Simulation summary

PBE0-D3(BJ)//ωB97X-D3(BJ) gives gas-phase ZrF3Cl fragmenting into ZrF2Cl and atomic fluorine (remark: not checked against measurements) a bond dissociation energy at 0 K of 6.50 eV.